DFT results

According to DD-PBE0 on HSE06 geometries, As on Ga's site next to Ga on As's site in zinc-blende GaAs [F-43m] (charge +1, spin 1/2, about Cs symmetry, nucleus: As with 3 As at 2.47 Å and 1 Ga at 2.52 Å, part of the defect, 2.52 Å from the atom with the most spin) (remark: probably depends on the cell's size; sensitive to the k-mesh; the isotropic part lacks core polarization) has a ⁷⁵As isotropic hyperfine coupling constant a_iso of -29.1 MHz and a b(⁷⁵As) (anisotropic hf term, A∥ = a + 2b) of 0.43 MHz.

At the DFT-HSE06 level, an arsenic dopant on a germanium site complexed with an oxygen-site vacancy (As_Ge–V_O) in rutile GeO2 [#136] (charge 0, spin 1/2, about Cs symmetry, nucleus: As with 5 O at 1.90 to 2.00 Å, part of the defect, 2.79 Å from the atom with the most spin) (remark: this charge is never the stable one; the isotropic part lacks core polarization; in a test radical the isotropic part was over 25% off the all-electron value) shows a ⁷⁵As isotropic hyperfine coupling constant a_iso of 2259 MHz and a b(⁷⁵As) (anisotropic hf term, A∥ = a + 2b) of -9.23 MHz.